Calculated properties

According to G0W0 from r2SCAN, plus r2SCAN's shift by spin-orbit coupling, RbAg2SbS4 (P3_221) (after r2SCAN+rVV10 structural relaxation) has a computed minimum direct band gap of 2.21 eV.